Calculated properties

regular O atom near the interface of SiO2 on Si0.5Ge0.5(001) strained to Si, 0.1 Å into the Si0.5Ge0.5 from interface 2, total charge +1, reaction: H in a bond of the channel → H on the interface's O | HSE06 + transition-state theory with a kT/h prefactor (remark: one path at one site in one model; more than one step, with one saddle converged; not checked against measurements) | log10 of the zero-point-energy-corrected forward reaction frequency in Hz (s⁻¹) at 125 °C -5.6 | log10 of the zero-point-energy-corrected forward reaction frequency in Hz (s⁻¹) at 400 °C 2.2 | log10 of the backward rate constant in s⁻¹, including ZPE correction, at 125 °C -4.7 | log10 of the backward rate constant in s⁻¹, including ZPE correction, at 400 °C 2.7